DFT results

Crystal; System; Theory; Remark; log10(kf/s⁻¹) at 300 °C starting from the adsorbed pre-reaction complex; log10(kf/s⁻¹) at 400 °C starting from the adsorbed pre-reaction complex
α-cristobalite SiO2(101) at a hydroxyl coverage of 4.9 nm⁻² (one OH per silanol Si); reaction O-H* + AlH3(NMe3) → O-AlH2(NMe3)* + H2 (first ligand exchange), 1.63 nm² cell; transition-state theory on rev-vdW-DF2//r2SCAN+rVV10; r2SCAN+rVV10 missed its lab check on barriers; 8.2; 8.7